Computed values

H3O⁺-assisted Si–O bond cleavage by H3PO4 in the low-k organosilicate cluster model Si(CH3)3-OSiH3 in aqueous solution, 1 M pre-complexed etchant, +3 explicit H2O, direct reaction, no adduct formed / ωB97M-V/SMD//B3LYP-D4 (remark: this method missed its lab check) / free energy of the product complex with respect to the isolated reactants at 25 °C 27.4 kJ mol⁻¹
aqueous cleavage of the Ge-O bond of Ge(GeH3)3-OH (a cluster model of germanium) by F⁻, 3 extra explicit H2O, [etchant] = 1 M, associative pathway / ωB97M-V/C-PCM//B3LYP-D4 (remark: this method missed its lab check) / free energy of the product complex with respect to the isolated reactants at 25 °C 75.0 kJ mol⁻¹
the aqueous cleavage of the Si-N bond of Si(OH)3-NHSi(OH)3 (a cluster model of silicon nitride) by HF2⁻ with NH4⁺, 3 further explicit waters, etchant at 1 mol/L, its parts already together, associative path / ωB97M-V/C-PCM//B3LYP-D4 (remark: this method missed its lab check) / free energy of the product complex with respect to the isolated reactants at 25 °C -41.0 kJ mol⁻¹
Si–N bond cleavage by HF together with H3O⁺ in the silicon nitride cluster model Si(NH2)3-NHSi(OH)3 in aqueous solution, 3 additional explicit water molecules, 1 M preassociated etchant, associative pathway / ωB97M-V/SMD//B3LYP-D4 (remark: this method missed its lab check) / free energy of the product complex with respect to the isolated reactants at 25 °C -199.5 kJ mol⁻¹
aqueous cleavage of the Si-N bond of SiCl(OH)2-NHSiH3 (a cluster model of nitride with leftover Cl) by H2PO4⁻, 3 extra explicit H2O, [etchant] = 1 M, associative pathway / ωB97M-V/C-PCM//B3LYP-D4 (remark: this method missed its lab check) / free energy of the product complex with respect to the isolated reactants at 25 °C -28.4 kJ mol⁻¹
Si-O bond breaking by acid hydrolysis (H3O⁺, aqueous) in the SiF3-OSiH3 cluster model of SiO2, 4 extra explicit H2O, [etchant] = 1 M, associative pathway / ωB97M-V/SMD//B3LYP-D4 (remark: this method missed its lab check; probably too high, as the hydronium must stay beside the bond) / free energy of the product complex with respect to the isolated reactants at 25 °C 44.4 kJ mol⁻¹
HF2⁻ attack on a Hf(OH)3-OHf(OH)3 cluster representing HfO2 with Hf–O bond rupture in aqueous medium, pathway with the entering group first bound to the metal, at 1 M etchant with 3 more explicit waters / PBE0-D3(BJ)/SMD//B3LYP-D4 (remark: this method missed its lab check; includes the metal's uptake of water; the metal may hold too few waters; forms with a further bridge, which can be much lower, were left out) / free energy of the product complex with respect to the isolated reactants at 25 °C -131.4 kJ mol⁻¹
the aqueous cleavage of the Si-Ge bond of SiH3-GeH3 (a cluster model of SiGe) by F⁻ with NH4⁺, 3 further explicit waters, etchant at 1 mol/L, its parts already together, associative path / LC-ωPBE-D3(BJ)/SMD//B3LYP-D4 (remark: this method missed its lab check) / free energy of the product complex with respect to the isolated reactants at 25 °C -14.4 kJ mol⁻¹
OH⁻ attack on a Si(GeH3)(OH)F-GeH3 cluster representing SiGe with Si–Ge bond rupture in aqueous medium, 3 extra explicit H2O, [etchant] = 1 M, associative pathway / r²SCAN-D4/SMD//B3LYP-D4 (remark: this method missed its lab check) / free energy of the product complex with respect to the isolated reactants at 25 °C -120.7 kJ mol⁻¹
water-induced Ge–O bond scission in the SiGe-oxide model cluster Ge(OH)3-OSiH3 in aqueous media, pure water, 6 explicit water molecules added, via the associative pathway / ωB97M-V/C-PCM//B3LYP-D4 (remark: this method missed its lab check) / free energy of the product complex with respect to the isolated reactants at 25 °C 24.3 kJ mol⁻¹
the aqueous cleavage of the Sn-O bond of SnF3-OSn(OH)3 (a cluster model of SnO2) by HF with H3O⁺, 3 further explicit waters, etchant at 1 mol/L, its parts already together, a path on which the metal first binds the new group / ωB97M-V/SMD//B3LYP-D4 (remark: this method missed its lab check; a structure keeps a stray imaginary mode; includes the metal's uptake of water; the metal may hold too few waters; forms with a further bridge, which can be much lower, were left out) / free energy of the product complex with respect to the isolated reactants at 25 °C -180.7 kJ mol⁻¹
Si–O bond cleavage in SiF3-OSi(OH)3 (a cluster model of SiO2) by F⁻ in aqueous solution, 2 extra explicit H2O, [etchant] = 1 M, associative pathway / r²SCAN-D4/SMD//B3LYP-D4 (remark: this method missed its lab check) / free energy of the product complex with respect to the isolated reactants at 25 °C -50.8 kJ mol⁻¹
aqueous-phase scission of the gallium–antimony bond in Ga(OH)2(H2O)-SbH2 (a molecular model for GaSb) by HBr, 3 additional explicit water molecules, 1 M preassociated etchant, incoming ligand binds to the metal first / ωB97M-V/C-PCM//B3LYP-D4 (remark: this method missed its lab check; includes the metal's uptake of water; the metal may hold too few waters) / free energy of the product complex with respect to the isolated reactants at 25 °C -18.2 kJ mol⁻¹
breaking of the Si–O linkage by H3PO4 in water for phosphosilicate glass modeled as the Si(OH)3-OPO(OH)2 cluster, 3 extra explicit H2O, [etchant] = 1 M, associative pathway / ωB97M-V/C-PCM//B3LYP-D4 (remark: this method missed its lab check) / free energy of the product complex with respect to the isolated reactants at 25 °C -17.8 kJ mol⁻¹